According to SevenNet-0 (machine-learned potential), Na substituting for Si in Nb3Si2 (P4/mbm) (1 in 12) has an energy of substitution of 4.36 eV.
According to r2SCAN, Mn substituting for Ru (8-fold site) in Y3Ru3Zn8 (C2/m) (1 in 6) has an energy of substitution of -0.24 eV.
At the PET-OMAD-S (machine-learned potential) level, phosphorus incorporated on the sulfur sublattice in CdZnSSe (P-4m2) (1 in 8) shows an energy of substitution of 1.92 eV.
According to PET-OMAD-S (machine-learned potential), arsenic incorporated on the phosphorus sublattice (3-fold site) in RhNiP (P31m) (1 in 9) has an energy of substitution of 0.79 eV.
At the r2SCAN level, lead incorporated on the indium sublattice in Ni2AuIn2 (P4/mbm) (1 in 12) shows an energy of substitution of 0.69 eV.
According to AM05, niobium incorporated on the scandium sublattice in Sc2PdCu2 (P4/mbm) (1 in 12) (remark: doubtful: it includes the strain energy of another functional's geometry) has an energy of substitution of 1.21 eV.
According to r2SCAN+rVV10, germanium incorporated on the gallium sublattice in Ga2S3 (I4_1md) (1 in 16) has an energy of substitution of 2.26 eV.
According to r2SCAN+D3(BJ), magnesium incorporated on the copper sublattice in stannite Cu2CdSnTe4 (1 in 8) (remark: doubtful: it includes the strain energy of another functional's geometry) has an energy of substitution of -1.04 eV.
According to HSE06+D3(BJ), scandium incorporated on the titanium sublattice in TiSe2O6 (R3) (1 in 4) (remark: doubtful: it includes the strain energy of another functional's geometry) has an energy of substitution of 1.04 eV.
According to PBEsol, palladium incorporated on the nickel sublattice in D011 NiAl3 (1 in 8) has an energy of substitution of -0.21 eV.
At the HSE06 level, Cd substituting for Zn (site 2 of 2) in Zn3WN4 (Pmn21) (1 in 12) shows an energy of substitution of 1.10 eV.
According to HSE06, tin incorporated on the arsenic sublattice (site 2 of 3) in Ga6As5Sb (Pmm2) (1 in 20) (remark: doubtful: it includes the strain energy of another functional's geometry) has an energy of substitution of 1.96 eV.
According to SevenNet-0 (machine-learned potential), niobium incorporated on the sulfur sublattice (site 1 of 2) in Bi2S3O12 (C2/c) (1 in 6) has an energy of substitution of -2.47 eV.
At the HSE06 level, germanium incorporated on the manganese sublattice in Heusler MnCo2Si (1 in 8) (remark: doubtful: it includes the strain energy of another functional's geometry) shows an energy of substitution of 0.56 eV.
According to HSE06+D3(BJ), chlorine incorporated on the sulfur sublattice (site 7 of 9) in Hf3Zr2S9Se (P3m1) (1 in 27) (remark: doubtful: it includes the strain energy of another functional's geometry) has an energy of substitution of 0.25 eV.
According to optB88-vdW, Zr substituting for Hf (15-fold site) in Hf2TiPd4As4 (P1) (1 in 6) (remark: doubtful: it includes the strain energy of another functional's geometry) has an energy of substitution of -0.19 eV.
At the vdW-DF-C09 level, arsenic incorporated on the silicon sublattice in stannite Cu2ZnSiTe4 (1 in 4) (remark: doubtful: it includes the strain energy of another functional's geometry) shows an energy of substitution of 0.76 eV.
At the r2SCAN+SOC level, zirconium incorporated on the titanium sublattice in Ti2RuAu (P4/mmm) (1 in 16) shows an energy of substitution of 0.03 eV.
According to PET-OMat-S (machine-learned potential), W substituting for Mo in HfZr2MoC4 (R3m) (1 in 4) (remark: doubtful: the cells may differ in a second way, such as a distortion that only some of them made, so their differences needn't come from the stated change) has an energy of substitution of -0.09 eV.
According to vdW-DF-cx, hafnium incorporated on the yttrium sublattice in CaYIn6 (P4/mmm) (1 in 4) (remark: doubtful: it includes the strain energy of another functional's geometry) has an energy of substitution of 1.57 eV.
At the r2SCAN+SOC level, silver incorporated on the vanadium sublattice (12-fold site) in V5Se4 (I4/m) (1 in 15) (remark: doubtful: it includes the strain energy of another functional's geometry) shows an energy of substitution of 2.91 eV.
At the TM level, Ir substituting for Co in UCoGa5 (P4/mmm) (1 in 4) (remark: doubtful: it includes the strain energy of another functional's geometry) shows an energy of substitution of -0.58 eV.
At the SCAN+rVV10 level, tungsten incorporated on the indium sublattice in thortveitite-type In2Si2O7 (1 in 6) (remark: doubtful: it includes the strain energy of another functional's geometry) shows an energy of substitution of 2.58 eV.
According to r2SCAN, potassium incorporated on the barium sublattice in BaSrGe2 (Pmc2_1) (1 in 8) has an energy of substitution of 0.98 eV.